Simulation summary

Formula  Symmetry  Case  Functional  Remark  Result
zinc indium gallium oxide ZnInGaO4  R3m, rhombohedral  P_O, ordered structure, O site coordinated by 3 Ga and 1 Zn, -1 charge state, electron-phonon scattering neglected, directionally averaged  r2SCAN + T-matrix and Boltzmann transport  this method missed its lab check on dopants that give free carriers; the defect's scattering is probably a little low; the real, disordered material conducts heat much less well  lattice contribution to the thermal conductivity at room temperature with 1 × 10¹⁷ defects per cm³ 24.7 W/(m·K); 300 K lattice thermal conductivity at a defect density of 1E18 cm-3 24.5 W/(m·K); κ_lat(300 K) at a defect concentration of 1×10¹⁹ cm⁻³ 22.9 W/(m·K); lattice thermal conductivity at room temperature for a defect concentration of 1 × 10²⁰ cm⁻³ 17.1 W/(m·K); lattice thermal conductivity (LTC) with 1 × 10^21 defects/cm^3 at room temperature 9.08 W/(m·K)
3C-SiC  F-43m, cubic  Nb_C, 1×10²⁰ cm⁻³ defects in the +1 charge state, Nb displaced from the lattice site on relaxation, without phonon–carrier scattering  PBEsol (partly with r2SCAN force constants) + T-matrix and Boltzmann transport  the same calculation in r2SCAN missed its lab check on dopants that give free carriers; the defect's scattering is probably a little low; may not be converged in the phonon mesh; from a small supercell, whose images affect the defect strongly  lattice contribution to thermal conductivity at room temperature including boundary scattering with Lb = 20 nm 25.1 W/(m·K); lattice contribution to thermal conductivity at room temperature including boundary scattering with Lb = 100 nm 46.5 W/(m·K); lattice contribution to thermal conductivity at room temperature including boundary scattering with Lb = 1000 nm 67.7 W/(m·K)
zinc-blende ZnSe  F-43m  Sn on Zn's site, charge +2, no free-carrier scattering  PBEsol (partly with r2SCAN force constants) + T-matrix and Boltzmann transport  the same calculation in r2SCAN missed its lab check on dopants that give free carriers; the defect's scattering is probably a little low; the change in the bonds probably reaches beyond the atoms calculated  lattice contribution to the thermal conductivity at room temperature with 1 × 10¹⁷ defects per cm³ 18.1 W/(m·K); 300 K lattice thermal conductivity at a defect density of 1E18 cm-3 18.1 W/(m·K); κ_lat(300 K) at a defect concentration of 1×10¹⁹ cm⁻³ 17.7 W/(m·K); lattice thermal conductivity at room temperature for a defect concentration of 1 × 10²⁰ cm⁻³ 14.8 W/(m·K); lattice thermal conductivity (LTC) with 1 × 10^21 defects/cm^3 at room temperature 7.75 W/(m·K)
zinc-blende InP  F-43m, cubic  Li_In, defect charge -2, carrier-phonon scattering not included  PBEsol (partly with r2SCAN force constants) + T-matrix and Boltzmann transport  the same calculation in r2SCAN missed its lab check on dopants that give free carriers; the defect's scattering is probably a little low; the change in the bonds probably reaches beyond the atoms calculated  lattice contribution to the thermal conductivity at room temperature with 1 × 10¹⁷ defects per cm³ 50.9 W/(m·K); 300 K lattice thermal conductivity at a defect density of 1E18 cm-3 49.2 W/(m·K); κ_lat(300 K) at a defect concentration of 1×10¹⁹ cm⁻³ 38.6 W/(m·K); lattice thermal conductivity at room temperature for a defect concentration of 1 × 10²⁰ cm⁻³ 18.9 W/(m·K); lattice thermal conductivity (LTC) with 1 × 10^21 defects/cm^3 at room temperature 7.43 W/(m·K)
cubic diamond (C)  -  B_i, charge-neutral paramagnetic centers with 1 unpaired electron, N_def = 1×10^20 cm^-3  HSE06 (partly with r2SCAN force constants) + T-matrix and Boltzmann transport  the same calculation in r2SCAN missed its lab check; leaves out scattering by the defect's spin or reorientation; from a small supercell, whose images affect the defect strongly  LTC at room temperature with the defect modelled as massless and altering only the interatomic force constants 715 W/(m·K)
MgO  Fm-3m  Ti on Mg's site, charge +2, no free-carrier scattering  r2SCAN + T-matrix and Boltzmann transport  this method missed its lab check on dopants that give free carriers; the defect's scattering is probably a little low  lattice contribution to the thermal conductivity at room temperature with 1 × 10¹⁷ defects per cm³ 53.8 W/(m·K); 300 K lattice thermal conductivity at a defect density of 1E18 cm-3 53.6 W/(m·K); κ_lat(300 K) at a defect concentration of 1×10¹⁹ cm⁻³ 52.5 W/(m·K); lattice thermal conductivity at room temperature for a defect concentration of 1 × 10²⁰ cm⁻³ 44.4 W/(m·K); lattice thermal conductivity (LTC) with 1 × 10^21 defects/cm^3 at room temperature 26.5 W/(m·K)
wurtzite AlN  P63mc  Pb on Al's site, charge -1, no free-carrier scattering, 1e20 defects/cm³, averaged over directions  r2SCAN + T-matrix and Boltzmann transport  this method missed its lab check on dopants that give free carriers  phonon thermal conductivity at room temperature with the defect's mass mismatch but unchanged force constants 118 W/(m·K)
zinc-blende GaSb  F-43m  B on Sb's site, charge -2, no free-carrier scattering  PBEsol (partly with r2SCAN force constants) + T-matrix and Boltzmann transport  the same calculation in r2SCAN missed its lab check on dopants that give free carriers; the defect's scattering is probably a little low; the host's gap nearly or wholly closes in this functional  lattice contribution to the thermal conductivity at room temperature with 1 × 10¹⁷ defects per cm³ 29.9 W/(m·K); 300 K lattice thermal conductivity at a defect density of 1E18 cm-3 29.7 W/(m·K); κ_lat(300 K) at a defect concentration of 1×10¹⁹ cm⁻³ 27.8 W/(m·K); lattice thermal conductivity at room temperature for a defect concentration of 1 × 10²⁰ cm⁻³ 18.8 W/(m·K); lattice thermal conductivity (LTC) with 1 × 10^21 defects/cm^3 at room temperature 7.95 W/(m·K)